DFT results

Task: estimate the r²SCAN result for Si3Ge:Sb (P-4m2, [Sb] = 7.5×10²⁰ cm⁻³, 2.08% of Si sites) (ordered alloy, periodic array of neutral dopants, site beside 2 Si and 2 Ge, at the undoped r2SCAN lattice, site symmetry mm2, no spin-orbit coupling) (remark: the same calculation in HSE06 missed its lab check; another form is close in energy, and other methods may prefer it).
Answer: optical effective mass along c (undoped host with as many electrons in rigid bands) 0.426 m_e and optical effective mass perpendicular to c (undoped host with as many electrons in rigid bands) 0.453 m_e

Task: estimate the ωB97M-V//ωB97X-D3(BJ) result for the gas-phase dissociative electron attachment e⁻ + RhMeCl2 → RhMeCl⁻ + Cl (remark: not checked against measurements; a ground state's spin is unsure).
Answer: thermochemical threshold energy at 0 K 0.72 eV